DFT results

Within rVV10, an atomically thin sheet of Sn2HfSiO6 (R3, rhombohedral) (1-layer-thick film) is found to have an electron affinity of 2.04 eV.

Within WC, a (10-10)-oriented surface of AuIn2Sn2Sb (R-3m, rhombohedral) (slab thickness = 9.2 Å) (remark: doubtful: it includes the strain energy of another functional's geometry) is found to have a surface energy of 0.52 J/m².

A neutral Sb vacancy (site 5 of 6) in a sheet of Sb6S4Se2Te3 (30-atom cell) was studied in PBEsol (remark: doubtful), where its work function equals 4.58 eV.

Within PBEsol, O substituting for Cl (next to 1 Au) in Cs2CuAuCl6 (I4/mmm) (1 in 18) is found to have a substitution energy of 1.28 eV.

Within PBEsol, a (001)-oriented surface of Hf2Pd2Au (Cmcm, orthorhombic) (slab thickness = 9.7 Å) is found to have a work function of 4.29 eV.

Within r2SCAN, the (100) surface of Ca4Sb2N (I4/mmm) (4.7 Å film) (remark: doubtful) is found to have a density of states within about 0.2 eV of the Fermi level of 0.981 states/eV per atom.

Within PBEsol, a (100)-oriented surface of YSc2Sb3 (I4/mmm, tetragonal) (slab thickness = 4.2 Å) is found to have an ionization potential of 4.42 eV.

A (11-20)-oriented surface of RhAl3S6 (R-3, rhombohedral) (slab thickness = 12.0 Å) was studied in mBEEF, where its calculated band gap equals 1.06 eV.

A (10-10)-oriented surface of ScOsGe (P-62m, hexagonal) (slab thickness = 12.0 Å) was studied in r²SCAN+SOC (remark: doubtful: it includes the strain energy of another functional's geometry), where its surface energy equals 2.24 J/m².

Within PBEsol, a neutral Ar interstitial in Sr4Pd5Zn3 (P-6m2) (36-atom cell) is found to have a density of states within about 0.4 eV of the Fermi level of 0.378 states/eV per atom.

Within LDA, copper diselenide (P63/mmc, hexagonal) (remark: doubtful: it includes the strain energy of another functional's geometry) is found to have an energy of formation of -0.07 eV per atom. Experimentally, CuSe2 (phase not stated) has a formation enthalpy of -41.2 kJ/mol (298.15 K, mean of calorimetric and electrochemical values).

The (010) surface of AuGaSe2 (Pna21) (4.3 Å film) was studied in v2-sregTM, where its ionization potential equals 5.92 eV.

A (110)-oriented surface of Sr4ZnIn3 (P4/mmm, tetragonal) (slab thickness = 5.6 Å) was studied in r2SCAN, where its surface energy equals 0.53 J/m².

Within PBEsol, a substitutional Sn impurity at the Bi site (SnBi) in Sr4BiP2 (I-42d, tetragonal) (doped with 25% tin) is found to have a density of states within about 0.4 eV of the Fermi level of 0.654 states/eV per atom.

Hf6PtAl2 (P-62m, hexagonal) was studied in r2SCAN, where its density of states within about 0.4 eV of the Fermi level equals 0.762 states/eV per atom.

Within PBEsol, a (10-10)-oriented surface of Ga3N2P (P31m, trigonal) (slab thickness = 5.1 Å) is found to have a surface energy of 0.94 J/m².

Within HSE06, Mn2Pd7Sn3 (I4/mmm) is found to have a density of states within about 0.4 eV of the Fermi level of 0.308 states/eV per atom, a spin polarisation near the Fermi level of -0.86 % and a largest spin moment on one atom of 4.478 μB.

Within PBEsol, Ti3Ta2Ge3 (P63/mcm, hexagonal) is found to have a density of states within about 0.4 eV of the Fermi level of 0.730 states/eV per atom.

Within r2SCAN, a neutral Y interstitial in YHfNi (P4/nmm) (24-atom cell, from the pure elements) is found to have a defect formation energy of 2.28 eV.

Within OFR2, a substitutional As impurity at the Si site (AsSi) in CrB-type yttrium monosilicide (Cmcm, orthorhombic) (site fraction 1/16) is found to have a density of states within about 0.4 eV of the Fermi level of 0.517 states/eV per atom.

A substitutional Cl impurity at the Br site (ClBr) in H6AlO4Br (C2/c, monoclinic) (site fraction 1/4) was studied in r²SCAN+D3(BJ), where its calculated widest gap near the Fermi level equals 5.630 eV and its calculated gap between filled and empty levels equals 5.630 eV.

A (100)-oriented surface of Pu2Rh2In (P4/mbm, tetragonal) (slab thickness = 3.7 Å) was studied in LDA, where its work function equals 3.40 eV.

Within LDA, a substitutional Zn impurity at the Mg site (ZnMg) (site 3 of 5) in Mg15Sc (P-6m2, hexagonal) (site fraction 1/45) is found to have a density of states within about 0.4 eV of the Fermi level of 0.504 states/eV per atom.

Sc substituting for Ti (site 1 of 2) in hexagonal BaTiO3 (P63/mmc) (1 in 6) was studied in optB86b-vdW (remark: doubtful: it includes the strain energy of another functional's geometry), where its substitution energy equals 1.16 eV.